r2SCAN with half a core hole predicts that an O atom (neighbours Ga at 1.90 Å (which has 3 O), In at 2.15 Å (6 O), In at 2.20 Å (5 O); 3.25 Å from the defect) at an O vacancy (charge 0; the missing O was bonded to 2 Ga and 1 Zn; nearest metals Ga at 1.6 Å, Ga at 1.7 Å, Zn at 2.7 Å, Ga at 3.4 Å and Zn at 3.5 Å) in amorphous indium gallium zinc oxide with an atomic ratio of In:Ga:Zn = 2:3:1 (remark: such values missed their lab check; a learned potential made the glass) has a shift in the O K-edge absorption threshold with respect to the same atom without the defect of -0.48 eV and an O K-edge NEXAFS centroid shift referenced to the same atom without the defect of 0.00 eV.
LAK with a full core hole on r2SCAN geometries gives an O atom (neighbours Ga at 1.92 Å (which has 5 O), In at 2.09 Å (5 O), In at 2.16 Å (6 O), In at 2.47 Å (5 O); 3.69 Å from the defect) at an O vacancy (charge +2; the missing O was bonded to 2 In and 2 Ga; nearest metals In at 2.2 Å, Ga at 2.2 Å, Ga at 2.3 Å, In at 2.4 Å and In at 3.0 Å) in amorphous indium gallium zinc oxide with an atomic ratio of In:Ga:Zn = 3:2:1 (remark: such values missed their lab check; a learned potential made the glass; includes a lasting rearrangement of the glass) a shift in the O K-edge absorption threshold with respect to the same atom without the defect of -0.47 eV and an O K-edge NEXAFS centroid shift referenced to the same atom without the defect of 0.43 eV.
LAK with a full core hole on r2SCAN geometries predicts that an O atom (of a hydroxyl; neighbours Zn at 2.01 Å (which has 4 O), Zn at 2.06 Å (4 O), Zn at 2.10 Å (4 O); H at 0.968 Å; 0.97 Å from the defect) at interstitial H (charge +1; as a hydroxyl; nearest metals Zn at 2.6 Å, Zn at 2.6 Å, Zn at 2.7 Å, Zn at 3.1 Å and Ga at 3.4 Å) in amorphous GaZnO_x (Ga/Zn = 1/5) (remark: such values missed their lab check; a learned potential made the glass; includes a lasting rearrangement of the glass) has a shift in the O K-edge absorption threshold with respect to the same atom without the defect of 1.87 eV and an O K-edge NEXAFS centroid shift referenced to the same atom without the defect of 0.63 eV.
r2SCAN with half a core hole gives the O atom (of those within 4 Å) whose 1s level changes most at an O vacancy (charge +2) in amorphous indium gallium zinc oxide with an atomic ratio of In:Ga:Zn = 2:1:2 (remark: such values missed their lab check; a learned potential made the glass; some sites include a lasting rearrangement of the glass) a mean change in the oxygen K-edge X-ray absorption onset energy of the same atom on introducing the defect (31 sites) of -0.19 eV, a minimum signed shift among 31 sites of the O K-edge NEXAFS onset from that of the same atom in the defect-free cell of -1.78 eV, an O K-edge XANES onset shift vs. the same atom without the defect (max of 31 sites) of 1.08 eV, an O K-edge NEXAFS onset shift scatter (1σ, N = 31 sites) of 0.57 eV, an O K-edge onset shift relative to the same atom without the defect, averaged over the 3 sites bonded to 2 In and 1 Ga of -0.14 eV and a shift of the O K-edge absorption onset relative to the same atom without the defect, mean over the 5 sites bonded to 2 In, 1 Ga and 1 Zn of -0.51 eV.
r2SCAN with a full core hole gives an O atom (of a hydroxyl; neighbours Zn at 2.09 Å (which has 4 O), In at 2.16 Å (6 O), In at 2.32 Å (5 O); H at 0.995 Å; 1.0 Å from the defect) at interstitial H (charge +1; as a hydroxyl; nearest metals Zn at 2.5 Å, Zn at 2.5 Å, In at 2.7 Å, In at 2.7 Å and In at 2.7 Å) in amorphous indium gallium zinc oxide with an atomic ratio of In:Ga:Zn = 1:1:2 (remark: such values missed their lab check; a learned potential made the glass; includes a lasting rearrangement of the glass) a shift in the O K-edge absorption threshold with respect to the same atom without the defect of 1.62 eV and an O K-edge NEXAFS centroid shift referenced to the same atom without the defect of 0.89 eV.
LAK with a full core hole on r2SCAN geometries gives an O atom (of a hydroxyl; neighbours Ga at 1.89 Å (which has 4 O), Ga at 1.90 Å (4 O); H at 1.018 Å; 1.02 Å from the defect) at interstitial H (charge +1; as a hydroxyl; nearest metals Ga at 2.3 Å, Ga at 2.5 Å, Ga at 2.6 Å, Ga at 3.0 Å and Ga at 3.2 Å) in amorphous In-Ga oxide (In:Ga = 1:5) (remark: such values missed their lab check; a learned potential made the glass) a shift in the O K-edge absorption threshold with respect to the same atom without the defect of 2.60 eV and an O K-edge NEXAFS centroid shift referenced to the same atom without the defect of 1.53 eV.
r2SCAN with half a core hole gives an O atom (neighbours Ga at 1.87 Å (which has 4 O), Ga at 1.94 Å (3 O), In at 2.21 Å (6 O); 3.27 Å from the defect) at an O vacancy (charge 0; the missing O was bonded to 2 In and 2 Ga; nearest metals Ga at 1.5 Å, Ga at 1.7 Å, In at 2.5 Å, In at 2.7 Å and In at 3.6 Å) in amorphous In-Ga oxide (In:Ga = 3:1) (remark: such values missed their lab check; a learned potential made the glass) a shift in the O K-edge absorption threshold with respect to the same atom without the defect of -0.32 eV and an O K-edge NEXAFS centroid shift referenced to the same atom without the defect of 0.00 eV.
LAK with a full core hole on r2SCAN geometries predicts that an O atom (of a hydroxyl; neighbours In at 2.17 Å (which has 5 O), In at 2.33 Å (6 O), In at 2.34 Å (5 O); H at 0.970 Å; 0.97 Å from the defect) at interstitial H (charge +1; as a hydroxyl; nearest metals In at 2.5 Å, In at 2.5 Å, In at 2.6 Å, In at 2.7 Å and In at 3.5 Å) in amorphous InZnO_x (In/Zn = 1/2) (remark: such values missed their lab check; a learned potential made the glass; includes a lasting rearrangement of the glass) has a shift in the O K-edge absorption threshold with respect to the same atom without the defect of 2.34 eV and an O K-edge NEXAFS centroid shift referenced to the same atom without the defect of 0.76 eV.
LAK with a full core hole on r2SCAN geometries predicts that an O atom (neighbours Ga at 1.93 Å (which has 4 O), Zn at 1.95 Å (4 O), Zn at 2.00 Å (4 O), Zn at 2.11 Å (5 O); 1.43 Å from the defect) at an O vacancy (charge +2; the missing O was bonded to 1 Ga and 3 Zn; nearest metals Ga at 1.8 Å, Zn at 2.2 Å, Zn at 2.3 Å, Zn at 2.3 Å and Zn at 3.1 Å) in amorphous GaZnO_x (Ga/Zn = 1/2) (remark: such values missed their lab check; a learned potential made the glass) has a shift in the O K-edge absorption threshold with respect to the same atom without the defect of 0.20 eV and an O K-edge NEXAFS centroid shift referenced to the same atom without the defect of -0.24 eV.
r2SCAN with half a core hole predicts that an O atom (of a hydroxyl; neighbours Zn at 1.96 Å (which has 4 O), Zn at 2.06 Å (4 O), In at 2.22 Å (6 O); H at 0.984 Å; 0.98 Å from the defect) at interstitial H (charge +1; as a hydroxyl; nearest metals Zn at 2.4 Å, Zn at 2.4 Å, In at 2.7 Å, In at 2.9 Å and Ga at 3.0 Å) in amorphous indium gallium zinc oxide with an atomic ratio of In:Ga:Zn = 3:1:1 (remark: such values missed their lab check; a learned potential made the glass) has a shift in the O K-edge absorption threshold with respect to the same atom without the defect of 2.20 eV and an O K-edge NEXAFS centroid shift referenced to the same atom without the defect of 1.56 eV.
r2SCAN with half a core hole gives a hydroxyl's O at interstitial H (charge +1) in amorphous indium gallium zinc oxide with an atomic ratio of In:Ga:Zn = 5:1:3 (remark: such values missed their lab check; a learned potential made the glass; some sites aren't minima in HSE06; some sites include a lasting rearrangement of the glass) a mean change in the oxygen K-edge X-ray absorption onset energy of the same atom on introducing the defect (25 sites) of 2.01 eV, a minimum signed shift among 25 sites of the O K-edge NEXAFS onset from that of the same atom in the defect-free cell of 1.36 eV, an O K-edge XANES onset shift vs. the same atom without the defect (max of 25 sites) of 2.50 eV, an O K-edge NEXAFS onset shift scatter (1σ, N = 25 sites) of 0.31 eV, an O K-edge onset shift relative to the same atom without the defect, averaged over the 8 sites bonded to 2 In and 1 Zn of 2.09 eV and a mean change in the O K-edge absorption threshold of each atom on introducing the defect, over the 7 O atoms bonded to 3 In of 1.81 eV.
LAK with a full core hole on r2SCAN geometries gives an O atom (neighbours Ga at 1.85 Å (which has 4 O), Ga at 1.86 Å (4 O), Zn at 2.00 Å (4 O); 3.36 Å from the defect) at an O vacancy (charge +2; the missing O was bonded to 2 Ga and 1 Zn; nearest metals Zn at 2.1 Å, Ga at 2.3 Å, Ga at 2.9 Å, Ga at 3.0 Å and Zn at 3.7 Å) in amorphous In-Ga-Zn oxide (In:Ga:Zn = 1:2:1) (remark: such values missed their lab check; a learned potential made the glass) a shift in the O K-edge absorption threshold with respect to the same atom without the defect of -0.23 eV and an O K-edge NEXAFS centroid shift referenced to the same atom without the defect of 0.43 eV.
r2SCAN with a full core hole predicts that an O atom (neighbours Ga at 1.88 Å (which has 5 O), In at 2.06 Å (6 O), In at 2.17 Å (6 O); 3.12 Å from the defect) at an O vacancy (charge 0; the missing O was bonded to 3 Ga; nearest metals Ga at 1.5 Å, Ga at 1.5 Å, Ga at 2.4 Å, Ga at 3.0 Å and Ga at 3.0 Å) in amorphous InGaO_x (In/Ga = 1/2) (remark: such values missed their lab check; a learned potential made the glass) has a shift in the O K-edge absorption threshold with respect to the same atom without the defect of -0.67 eV and an O K-edge NEXAFS centroid shift referenced to the same atom without the defect of 0.41 eV.